First-principles data

r2SCAN meta-GGA predicts that LaCrSe3 (Pnma) has an electron mass parallel to the b-axis of 0.45 mₑ, an electron m* (∥ a) of 0.75 mₑ and an electron effective mass me* along the c direction of 0.98 mₑ.

r2SCAN meta-GGA gives NiAu2Zn5 (I4/mmm) a theoretical Eg (with SOC) of 0.00 eV.

r²SCAN+rVV10 predicts that C₄H₁₂N₆NiS₂ (No. 14) has a hole effective mass along the b axis of 5.1 mₑ.

r2SCAN meta-GGA gives Ti₄MnPt₅ (No. 47) a Vzz(Mn) of -1.49 ×10²¹ V/m², a manganese electric field gradient (EFG) asymmetry parameter of 0.45, a magnitude of the Mn quadrupole coupling constant of 11.9 MHz and a highest NQR transition frequency for Mn of 3.44 MHz.